Calculated properties

1. caesium hexafluoromanganate(IV) (P$\bar{3}$m1, trigonal), ε$_{biax}$ = -2% in the (0001) plane: r2SCAN m$_{e}$* 4.87 mₑ